RPBE predicts that the bcc Mo(110) / 4 atomic planes of hcp Ti(0001) / hcp Ru(0001) junction (listed from the bottom up, matched at 11:10:12 surface cells, strained by up to 3.6%, each crystal's close-packed rows turned from the last one's by 0° then 28°) (remark: the same calculation in r2SCAN missed its lab check; an idealized interface; a lower electronic state may exist) has a work of adhesion (between the lower Mo and the Ti) of 4.21 J/m² and a work of adhesion between the Ti and the upper Ru of 4.42 J/m². r2SCAN predicts that polar Pca2₁ Hf0.5Zr0.5O2 containing Ca on 6.25% of cation sites together with compensating O-site vacancies on 3.12% of O sites (film orientation (001), biaxial strain 0%, alloy model: one Hf15Zr15Ca2O62 SQS, domain state: single, tensor axes: 1 = long axis, 3 = P direction from the fluorite reference) (remark: not checked against measurements) has a piezoelectric modulus d33,f of a laterally clamped film along the surface normal of -2.73 pm/V. ωB97M-V/C-PCM//B3LYP-D4 gives SiF3–CH3 + OH⁻(aq) (Si–C cleavage, low-k SiCOH cluster model) (microsolvated by 6 extra waters, 1 mol/L etchant, associative route) (remark: this method missed its lab check; the change with temperature is unreliable) a log10 of the per-bond transition state theory rate in s⁻¹ at 80 °C in 1 M etchant of -8.0. r2SCAN-D4//ωB97X-D3(BJ) predicts that the formation of MoO(OH)Cl3 from MoO2Cl2 and HCl via gas-phase addition (remark: not checked against measurements; part of the path wasn't followed, so the barrier may be higher) has an enthalpic barrier at 298 K from infinitely separated reactants along the singlet reaction path of 44.5 kJ mol⁻¹.